Computed values

Y2Rh3AuHg2 (Cmmm) by r2SCAN+rVV10 → modulus of rigidity (G) 55 GPa, Young modulus 147 GPa
Ba2SrSeO6 (Fm-3m, no. 225) by HSE06 → calculated E_g^dir 4.57 eV
YCoSi2 (P21/m, no. 11) by r2SCAN → formation energy from the elements -0.75 eV atom⁻¹
Y5B (Pmmn, no. 59) by r2SCAN → density 4.43 g/cm3, energy above the lowest-energy combination of other phases 21 meV atom⁻¹, energy of cohesion 4.60 eV atom⁻¹, electronic density of states at the Fermi level N(E_F) 0.75 per eV per atom
GeN2 (I-4m2, no. 119) by r2SCAN → magnetization M 0.00 μB per atom
CaSmNiFeO6 (Pc) by r2SCAN+U (remark: 4f moments left out) → largest site-resolved magnetic moment 3.17 Bohr magnetons, saturation magnetization 0.54 T, energy change from FM to the most stable non-FM ordering 64 meV per magnetic atom
NbCr2C2 (P-3m1, no. 164) by r2SCAN → atomic volume 11.2 A^3/atom
MnIrGa (I-4m2, no. 119) by r2SCAN → bulk modulus B 137 GPa
SiTeO5 (P212121, no. 19) by r2SCAN+rVV10 → density 4.28 g/cm3, energy above the lowest-energy combination of other phases 30 meV atom⁻¹, energy of cohesion 4.94 eV atom⁻¹
BaCrS2 (P4/nmm, no. 129) by HSE06 → calculated band gap E_g 1.14 eV
HfNb3TeS (P4mm) by r2SCAN → density 8.62 g/cm3, energy above the lowest-energy combination of other phases 22 meV atom⁻¹, energy of cohesion 5.86 eV atom⁻¹, electronic density of states at the Fermi level N(E_F) 0.35 per eV per atom
Pt2ZrSe4 (R-3m, no. 166) by r2SCAN+rVV10 → atomic volume 22.2 A^3/atom
Mn2Pd (I4/mmm) by r2SCAN → magnetization M 0.00 μB per atom
UOs3B (Pm-3m, no. 221) by PBEsol → largest site-resolved magnetic moment 0.73 Bohr magnetons, saturation magnetization 0.10 T, absolute value of the spin polarization at E_F 72 %, energy change from FM to the most stable non-FM ordering 9 meV per magnetic atom
MgHf3 (P4/nmm, no. 129), nonmagnetic calculation by r2SCAN → calculated band gap E_g 0.00 eV
GaNbO4 (gallium orthoniobate) (C2/m, no. 12) by r2SCAN → modulus of rigidity (G) 67 GPa, Young modulus 180 GPa
Cu4IrO4 (Pmm2, no. 25) by r2SCAN → density 8.57 g/cm3, energy above the lowest-energy combination of other phases 44 meV atom⁻¹, energy of cohesion 4.43 eV atom⁻¹, electronic density of states at the Fermi level N(E_F) 0.16 per eV per atom
Co2Zn3Sb4 (C2/m, no. 12) by r2SCAN+rVV10 → largest site-resolved magnetic moment 1.38 Bohr magnetons, saturation magnetization 0.00 T, absolute value of the spin polarization at E_F 0.00 %, energy change from FM to the most stable non-FM ordering -16 meV per magnetic atom
BaLaO2 (Fd-3m) by r2SCAN → density 6.78 g/cm3, energy above the lowest-energy combination of other phases 65 meV atom⁻¹, energy of cohesion 5.85 eV atom⁻¹, electronic density of states at the Fermi level N(E_F) 0.35 per eV per atom
SrAuAs(10-12) surface (P63/mmc, no. 194) by r2SCAN → work function φ 3.31 eV
Hf3CdB4 (P-6m2, no. 187) by r2SCAN → magnetization M 0.00 μB per atom
Sc3B4 (Immm, no. 71) by r2SCAN → largest site-resolved magnetic moment 0.20 Bohr magnetons, saturation magnetization 0.12 T, absolute value of the spin polarization at E_F 42 %, energy change from FM to the most stable non-FM ordering 12.9 meV per magnetic atom
BiAuSe2(0 1 0) surface (C2/m, no. 12) by r2SCAN+rVV10 → work function φ 5.00 eV
Nb2O3 (diniobium trioxide) (P4, no. 75) by r2SCAN → formation energy from the elements -2.51 eV atom⁻¹